Computed values

r2SCAN run on B6N2P2SbAs (P1, #1) finished: ρ = 4.079 g/cm³, mean NN distance = 1.657 Å, unit-cell parameter a = 5.327 Å, unit-cell parameter b = 5.503 Å, lattice constant c = 5.590 Å, average distance from the B site to the atoms in its nearest-neighbour shell = 1.604 Å